## CF3C(O)O/Ru(0001)
rev-vdW-DF2 results
nearest-neighbour O_ads–Ru_surf distance: 2.11 Å
O-C bond length of the adsorbed species: 1.26 Å
C-C bond length of the adsorbed species: 1.55 Å
maximum C–F bond distance in the adsorbate: 1.36 Å

## atomic oxygen on the bare RuO2(110) surface, adsorbate surface density 0.85 × 10¹⁸ m⁻²
r2SCAN+rVV10 results
remark: may include a change of the slab's magnetic state; the slab's magnetism is unchecked; the slab's magnetism is probably much exaggerated
shortest interfacial O-Ru bond, adsorbate O to substrate Ru: 1.70 Å

## trifluoroacetylacetone (enol) adsorbed on bare RuAl(110), coverage 1.00 per nm², intact
r2SCAN+rVV10 results
shortest interfacial O-Ru bond, adsorbate O to substrate Ru: 2.24 Å
shortest interfacial C-Ru bond, adsorbate C to substrate Ru: 2.13 Å
shortest interfacial O-Al bond, adsorbate O to substrate Al: 1.85 Å